First-principles data

- BaCuN in C2/c, #15, r2SCAN-optimized geometry with lattice parameters b < c < a: PBEsol (remark: its Fermi surface is small, so slight doping could change this greatly; it has a gap, or nearly one, in some functional, so may be no metal) ρ×λ figure of merit (constant mean free path, from the isotropic average of the conductivity tensor) 640 ×10⁻¹⁶ Ω m²
- CsCl-type AuSc, r2SCAN lattice parameters and atomic positions: r2SCAN (remark: the lattice has imaginary phonons at 295 K in one or more functionals) product of bulk resistivity and electron mean free path, ρ₀λ, for constant mean free path 9.64 ×10⁻¹⁶ Ω m²
- La4C2Br5 in Immm, r2SCAN structure, axes a < b < c: r2SCAN+SOC (remark: without dispersion, so weakly bound layers or chains may lie too far apart) ρ₀λ product along a (constant mean free path approximation) 27.0 ×10⁻¹⁶ Ω m², ρ₀λ product along b (constant mean free path approximation) 265 ×10⁻¹⁶ Ω m², (ρ₀λ)_c, constant mean free path 2790 ×10⁻¹⁶ Ω m², ρ×λ figure of merit (constant mean free path, from the isotropic average of the conductivity tensor) 73.0 ×10⁻¹⁶ Ω m²
- YIr2Si2 in I4/mmm: r2SCAN+SOC (remark: not checked against measurements) ρ₀λ product along a (constant mean free path approximation) 21.5 ×10⁻¹⁶ Ω m², (ρ₀λ)_c, constant mean free path 12.2 ×10⁻¹⁶ Ω m², (ρ₀λ)_avg, average over transport directions, constant mean free path 17.2 ×10⁻¹⁶ Ω m²